Computed values

- CoGaMnTi [F-43m], -0.8% biaxial strain parallel to (001): mTASK magnetization M 1.22 μB per atom